DFT results

crystal  space group  system  functional  remark  result
YB₂C₂  I4/mcm  (1 0 1)-oriented surface, 6.4 Å film  HSE  -  mean density of states in a window of roughly ±0.2 eV centred on E_F 0.279 states/eV per atom
RhGaSe3  -  Sn substituting for Ga in a sheet, 1 in 4  vdW-DF2  doubtful  total magnetic moment per cell 0.251 μB; largest atomic spin magnetic moment 0.045 μB
CuGaAl  P4/nmm  -  GGA-PBEsol  -  lowest q = 0 optical phonon frequency ν_opt (minus sign if imaginary) 114.2 1/cm
Zn₂ZrMg  Fm-3m  (1 1 0)-oriented surface, 11.5 Å film  AM05  doubtful: it includes the strain energy of another functional's geometry  surface energy 1.55 J/m2